Q: What does PBEsol give for CuP [#63] (lattice parameters set to RuP values)?
A: The average DOS within approximately ±0.2 eV of the Fermi level is 0.399 states/eV per atom, the directionally averaged bare plasma frequency is 6.601 eV and the product of resistivity and electron mean free path, averaged over directions is 9.759 10⁻¹⁶ Ω m².

Task: estimate the PBEsol result for VO$_{2}$ [#225].
Answer: average DOS within approximately ±0.2 eV of the Fermi level 0.660 states/eV per atom, average band velocity magnitude at E$_{F}$ 1.471 10⁵ m/s, spin polarization near E$_{F}$ 100 % and maximum local spin moment 1.112 Bohr magnetons

Q: What does HISS give for Rh$_{3}$Pt [#65]?
A: The average DOS within approximately ±0.2 eV of the Fermi level is 0.959 states/eV per atom and the average band velocity magnitude at E$_{F}$ is 5.375 10⁵ m/s.

Task: estimate the HSE06 result for Ta$_{2}$HfVN$_{4}$ [#99] (lattice parameters set to Ta$_{2}$NbVN$_{4}$ values).
Answer: average DOS within approximately ±0.2 eV of the Fermi level 0.350 states/eV per atom

Task: estimate the LDA result for MoNiAl2 [Fm-3m] (+2% biaxial strain in the (001) plane).
Answer: average DOS within approximately ±0.2 eV of the Fermi level 0.884 states/eV per atom, average band velocity magnitude at E$_{F}$ 3.646 10⁵ m/s and average in-plane stress (tensile positive) 4.356 GPa

Q: What does HSE06 give for ZrPd2 [Fddd]?
A: The average DOS within approximately ±0.2 eV of the Fermi level is 0.203 states/eV per atom.

Q: What does HSE06 give for Pd$_{4}$Se [#114]?
A: The average DOS within approximately ±0.2 eV of the Fermi level is 0.342 states/eV per atom.

Q: What does r2SCAN+SOC give for Mg3GeN [Pm-3m]?
A: The average DOS within approximately ±0.2 eV of the Fermi level is 0.554 states/eV per atom.

Q: What does PBEsol give for PtPd [#194] (lattice parameters set to PtAu values)?
A: The average DOS within approximately ±0.2 eV of the Fermi level is 2.056 states/eV per atom, the average band velocity magnitude at E$_{F}$ is 2.767 10⁵ m/s, the directionally averaged bare plasma frequency is 5.913 eV, the ab-plane unscreened plasma frequency is 6.657 eV, the c-axis Drude plasma frequency is 4.032 eV and the product of resistivity and electron mean free path, averaged over directions is 5.012 10⁻¹⁶ Ω m².

Task: estimate the LDA result for VIr2Rh [P4/mmm].
Answer: average DOS within approximately ±0.2 eV of the Fermi level 0.541 states/eV per atom and average band velocity magnitude at E$_{F}$ 4.939 10⁵ m/s

Task: estimate the r2SCAN+SOC result for Hf$_{3}$TaC$_{4}$ [#139].
Answer: average DOS within approximately ±0.2 eV of the Fermi level 0.179 states/eV per atom

Task: estimate the HSEsol result for FeNi$_{4}$Ge$_{3}$ [#123].
Answer: average DOS within approximately ±0.2 eV of the Fermi level 0.245 states/eV per atom, spin polarization near E$_{F}$ 2.90 % and maximum local spin moment 3.376 Bohr magnetons

Q: What does HSE06 give for VAu [#11]?
A: The average DOS within approximately ±0.2 eV of the Fermi level is 0.488 states/eV per atom and the average band velocity magnitude at E$_{F}$ is 4.604 10⁵ m/s.

Q: What does LAK give for SrMgLaIn [#99]?
A: The average DOS within approximately ±0.2 eV of the Fermi level is 0.713 states/eV per atom and the average band velocity magnitude at E$_{F}$ is 3.519 10⁵ m/s.

Task: estimate the r2SCAN+SOC result for TaTiGe [#69].
Answer: average DOS within approximately ±0.2 eV of the Fermi level 0.586 states/eV per atom

Task: estimate the HSE06 result for In$_{4}$HgSeTe$_{2}$ [#10] (1 GPa) (remark: doubtful: differences from other cells or methods may come from unequal k-meshes, smearings or other settings).
Answer: average DOS within approximately ±0.2 eV of the Fermi level 0.330 states/eV per atom

Q: What does HSE12 give for Pt$_{2}$CuZn [#25]?
A: The average DOS within approximately ±0.2 eV of the Fermi level is 0.255 states/eV per atom and the average band velocity magnitude at E$_{F}$ is 10.16 10⁵ m/s.

Task: estimate the MS-PBEl result for HfTiAg [P4/nmm].
Answer: average DOS within approximately ±0.2 eV of the Fermi level 0.669 states/eV per atom

Task: estimate the WC result for C15 NbCr$_{2}$ ([110] axis strained uniaxially by -1.2%).
Answer: average DOS within approximately ±0.2 eV of the Fermi level 1.168 states/eV per atom

Task: estimate the r2SCAN-L result for Ta$_{5}$Mo$_{3}$ [#229].
Answer: average DOS within approximately ±0.2 eV of the Fermi level 1.030 states/eV per atom

Q: What does vdW-DF-C09 give for NiCu$_{2}$Pt [#123] (lattice parameters set to NiCu$_{2}$In values)?
A: The average DOS within approximately ±0.2 eV of the Fermi level is 1.314 states/eV per atom, the average band velocity magnitude at E$_{F}$ is 2.594 10⁵ m/s, the spin polarization near E$_{F}$ is -30.97 % and the maximum local spin moment is 0.243 Bohr magnetons.

Q: What does HSE12s+SOC give for BaCu4As2 [Cmmm] (-1.2% biaxial strain in the (100) plane)?
A: The average DOS within approximately ±0.2 eV of the Fermi level is 0.286 states/eV per atom and the average in-plane stress (tensile positive) is -1.676 GPa.

Q: What does r2SCAN+SOC give for TaNb2C2 [Immm] (on the lattice of ZrNb2C2)?
A: The average DOS within approximately ±0.2 eV of the Fermi level is 0.417 states/eV per atom.

Task: estimate the LAK result for NiSnGe [#216].
Answer: average DOS within approximately ±0.2 eV of the Fermi level 0.361 states/eV per atom and average band velocity magnitude at E$_{F}$ 8.168 10⁵ m/s